Simulation summary

perovskite-type SrTiO3 in which barium replaces 4 of the strontium atoms in 8 formula units, one quasi-random cell, (001) film clamped to the lattice of LaNiO3, space group P42mc, pseudocubic axes a ≤ b by PBEsol on r2SCAN+rVV10 geometries (remark: this method missed its lab check; functionals give different forms of the perovskite cell; for one orientation of the dopants) -> electronic dielectric constant along a 5.96, ε^∞_bb 5.96, ε^∞_cc 5.00
perovskite CaHfO3, (001) film at -3% biaxial strain, space group P21/m, pseudocubic axes a ≤ b by PBEsol on r2SCAN+rVV10 geometries (remark: this method missed its lab check) -> electronic dielectric constant along a 4.48, ε^∞_bb 4.38, ε^∞_cc 4.52
TiO2 in the rutile structure with Zn on 2 of the Ti sites and vacancies on 2 of the O sites in 8 formula units, most stable configuration found, cell and ions fully relaxed, P1 symmetry, ideal rutile axes (a ≤ b) by GGA-PBEsol (remark: the same calculation in PBEsol on the r2SCAN+rVV10 structure missed its lab check; the rutile cell is probably only metastable) -> electronic dielectric constant along a 5.63, ε^∞_bb 5.60, ε^∞_cc 6.09
perovskite (SrTiO3)_4 cell with Mg occupying 1 and Nb occupying 2 of the Ti positions, lowest-energy configuration found, zero stress, space group P1, pseudocubic axes with a ≤ b ≤ c by GGA-PBEsol (remark: the same calculation in PBEsol on the r2SCAN+rVV10 structure missed its lab check) -> electronic dielectric constant along a 5.11, ε^∞_bb 5.08, ε^∞_cc 5.07
perovskite-type BaTiO3 in which hafnium replaces 5 of the titanium atoms in 8 formula units, single quasirandom supercell, fully relaxed at zero pressure, Pm phase, pseudocubic lattice parameters a ≤ b ≤ c by LDA (remark: the same calculation in PBEsol on the r2SCAN+rVV10 structure missed its lab check) -> electronic dielectric constant along a 5.24, ε^∞_bb 5.10, ε^∞_cc 5.10
anatase TiO2 co-doped with 2 Y substituting for Ti and 2 interstitial H per 8 formula units, space group P1, fully optimized lattice, most stable atomic arrangement found, axes referred to ideal anatase with a ≤ b by PBEsol on r2SCAN+rVV10 geometries (remark: this method missed its lab check; the anatase cell is partly reconstructed) -> electronic dielectric constant along a 5.98, ε^∞_bb 5.21, ε^∞_cc 5.45
BaZrO3 with the perovskite structure, (001) epitaxial film at a biaxial misfit strain of -1%, I4/mcm phase, pseudocubic axes chosen so that a ≤ b by PBEsol on r2SCAN+rVV10 geometries (remark: this method missed its lab check) -> electronic dielectric constant along a 4.94, ε^∞_bb 4.94, ε^∞_cc 4.95
perovskite SrHfO3 with 1 Ca for Hf and 1 O vacancy in 8 formula units, lowest arrangement found, stress-free, space group P1, pseudocubic axes a ≤ b ≤ c by PBEsol on r2SCAN+rVV10 geometries (remark: this method missed its lab check) -> electronic dielectric constant along a 4.33, ε^∞_bb 4.29, ε^∞_cc 4.27
Be-doped rock-salt MgO (4 Be replacing Mg in 16 formula units), one quasi-random cell, (001) film clamped to the lattice of NbN, space group P1, pseudocubic axes a ≤ b by GGA-PBEsol (remark: the same calculation in PBEsol on the r2SCAN+rVV10 structure missed its lab check; the rock-salt cell is far from its ideal form) -> electronic dielectric constant along a 3.20, ε^∞_bb 3.21, ε^∞_cc 3.14
SrTiO3 with the perovskite structure, (111) film at +0.5% biaxial strain, space group Cc, pseudocubic axes a ≤ b ≤ c by PBEsol on r2SCAN+rVV10 geometries (remark: this method missed its lab check; its symmetry isn't settled) -> electronic dielectric constant along a 6.16, ε^∞_bb 6.18, ε^∞_cc 6.18
Ruddlesden-Popper Ba2HfO4, (001) film at +2% biaxial strain, space group P42/ncm, the ideal Ruddlesden-Popper cell's axes a ≤ b by GGA-PBEsol (remark: the same calculation in PBEsol on the r2SCAN+rVV10 structure missed its lab check; functionals give different space groups) -> electronic dielectric constant along a 4.36, ε^∞_bb 4.36, ε^∞_cc 4.53
BaSnO3 with the perovskite structure, (001) epitaxial film at a biaxial misfit strain of 0%, I4/mcm phase, pseudocubic axes chosen so that a ≤ b by LDA (remark: the same calculation in PBEsol on the r2SCAN+rVV10 structure missed its lab check; its symmetry isn't settled) -> electronic dielectric constant along a 4.78, ε^∞_bb 4.78, ε^∞_cc 4.78
anatase TiO2 with 3 Hf for Ti in 8 formula units, one quasi-random cell, stress-free, space group P2, the ideal anatase cell's axes a ≤ b by GGA-PBEsol (remark: the same calculation in PBEsol on the r2SCAN+rVV10 structure missed its lab check) -> electronic dielectric constant along a 5.72, ε^∞_bb 5.72, ε^∞_cc 5.28
rutile-based superlattice of TiO2 and GeO2 layered parallel to the (100) plane, 3/3 cation-layer period, stress-free, P2/m symmetry, axes of the parent rutile cell by LDA (remark: the same calculation in PBEsol on the r2SCAN+rVV10 structure missed its lab check) -> electronic dielectric constant along a 5.48, ε^∞_bb 5.68, ε^∞_cc 6.76
perovskite-type SrTiO3 in which barium replaces 1 of the strontium atoms in 4 formula units, (001) film at +2% biaxial strain, space group Pmm2, pseudocubic axes a ≤ b by PBEsol on r2SCAN+rVV10 geometries (remark: this method missed its lab check; functionals give different space groups; for one orientation of the dopants) -> electronic dielectric constant along a 5.65, ε^∞_bb 5.65, ε^∞_cc 6.13
8-formula-unit anatase TiO2 cell containing 2 La_Ti and 1 oxygen vacancy (V_O), space group P1, fully optimized lattice, most stable atomic arrangement found, axes referred to ideal anatase with a ≤ b by LDA (remark: the same calculation in PBEsol on the r2SCAN+rVV10 structure missed its lab check; the anatase cell is probably only metastable; the anatase cell is partly reconstructed) -> electronic dielectric constant along a 5.27, ε^∞_bb 4.93, ε^∞_cc 4.99
anatase TiO2 co-doped with 1 Bi substituting for Ti and 1 interstitial H per 8 formula units, space group P1, fully optimized lattice, most stable atomic arrangement found, axes referred to ideal anatase with a ≤ b by GGA-PBEsol (remark: the same calculation in PBEsol on the r2SCAN+rVV10 structure missed its lab check) -> electronic dielectric constant along a 6.28, ε^∞_bb 6.70, ε^∞_cc 6.24
anatase TiO2 co-doped with 1 Al substituting for Ti and 1 interstitial Li per 16 formula units, space group C2, fully optimized lattice, most stable atomic arrangement found, axes referred to ideal anatase with a ≤ b by PBEsol on r2SCAN+rVV10 geometries (remark: this method missed its lab check) -> electronic dielectric constant along a 6.56, ε^∞_bb 6.56, ε^∞_cc 6.02
TiO2 (rutile phase, 8-f.u. supercell, 1 O replaced with S), stress-free, space group Cm, the ideal rutile cell's axes a ≤ b by PBEsol on r2SCAN+rVV10 geometries (remark: this method missed its lab check) -> electronic dielectric constant along a 7.42, ε^∞_bb 7.39, ε^∞_cc 9.32
rutile TiO2, (100) film strained 50% of the way to the lattice of RhO2, space group Pnn2, the ideal rutile cell's axes by GGA-PBEsol (remark: the same calculation in PBEsol on the r2SCAN+rVV10 structure missed its lab check) -> electronic dielectric constant along a 7.43, ε^∞_bb 7.34, ε^∞_cc 8.34
perovskite-type BaTiO3 in which hafnium replaces 1 of the titanium atoms in 8 formula units, R3m, cell relaxed at zero pressure, pseudocubic frame with a ≤ b ≤ c by PBEsol on r2SCAN+rVV10 geometries (remark: this method missed its lab check) -> electronic dielectric constant along a 5.70, ε^∞_bb 5.70, ε^∞_cc 5.70
Sr2TiO4 member of the Ruddlesden-Popper homologous series, I4/mmm phase under 0% (001) epitaxial strain, Ruddlesden-Popper aristotype axes chosen so that a ≤ b by GGA-PBEsol (remark: the same calculation in PBEsol on the r2SCAN+rVV10 structure missed its lab check) -> electronic dielectric constant along a 5.13, ε^∞_bb 5.13, ε^∞_cc 4.83
rutile TiO2 with 1 Al for Ti and 1 Ta for Ti in 8 formula units, lowest arrangement found, (001) film at +2% biaxial strain, space group Cm, the ideal rutile cell's axes a ≤ b by GGA-PBEsol (remark: the same calculation in PBEsol on the r2SCAN+rVV10 structure missed its lab check) -> electronic dielectric constant along a 6.10, ε^∞_bb 6.10, ε^∞_cc 7.38
SrTiO3 (perovskite, 8 f.u.) with H interstitial (×2) and Sr vacancy (×1) defects, Pm-symmetry configuration, lowest in energy of those found, stress σ = 0, pseudocubic directions with c ≥ b ≥ a by GGA-PBEsol (remark: the same calculation in PBEsol on the r2SCAN+rVV10 structure missed its lab check) -> electronic dielectric constant along a 5.91, ε^∞_bb 5.57, ε^∞_cc 5.66